Computed values

At the HSE06 on r2SCAN geometries level, interstitial Li at the P core of the 90° Shockley partial in InP (space group F-43m) (Burgers vector 1/6⟨112⟩, line along ⟨110⟩, glide plane (111), core structure: glide set, with the double-period reconstruction, one defect per 16.7 Å of line) (remark: not checked against measurements; includes the potential of a charged line, which depends on the cell) shows a charge transition level ε(+1/-1) at the dislocation core, relative to the bulk VBM of 0.99 eV and a charge transition level ε(-1/-3) at the dislocation core, relative to the bulk VBM of 1.28 eV.
At the DFT-r2SCAN level, O substituting for C at the C core of a 30° Shockley partial in cubic silicon carbide (space group F-43m) (Burgers vector 1/6⟨112⟩, line along ⟨110⟩, glide plane (111), core structure: glide set, with its core atoms paired along the line, one defect per 12.3 Å of line) (remark: not checked against measurements) shows a charge transition level ε(+1/0) at the dislocation core, relative to the bulk VBM of 0.99 eV, an ε(+2/+1) − E_VBM in the bulk of 1.43 eV and an ε(+1/0) − E_VBM in the bulk of 1.69 eV.